Calculated properties

- WTe$_{3}$Se$_{8}$ (space group R$\bar{3}$m), at 1 GPa: HISS (remark: doubtful) density of states within about 0.4 eV of the Fermi level 0.278 states/eV per atom
- MgHgS$_{2}$ (space group P3m1): PET-OMAD-S (machine-learned potential) elastic constant C44 12.87 GPa, Poisson's ratio (Hill average) 0.383, longitudinal speed of sound in a polycrystal 3.894 km/s, transverse speed of sound in a polycrystal 1.694 km/s, elastic Debye temperature 197.7 K
- In$_{4}$AlAs$_{5}$ (space group I$\bar{4}$): r²SCAN hole mass (harmonic mean over directions) 0.097 m_e
- MgHfCu4Zn2 (space group P4/mmm): HSE density of states within about 0.2 eV of the Fermi level 0.268 states/eV per atom
- Mg$_{4}$SSe$_{2}$Te (space group Pmm2): MS0 (remark: doubtful) hole mass (harmonic mean over directions) 0.708 m_e
- Hf$_{2}$Ge (space group I4/mcm): r2SCAN+SOC energy of formation -0.72 eV/atom
- Ga$_{2}$SeS$_{3}$ (space group P1): HSE highest zone-centre vibration of the computed cell 414.5 cm⁻¹
- V$_{3}$Ge$_{2}$Sn (space group Imm2): r²SCAN (remark: doubtful) volume 18.8 Å³/atom